Simulation summary

With r2SCAN, we obtain for Zr4AlGe in #97 a ΔEf of -0.61 eV/atom.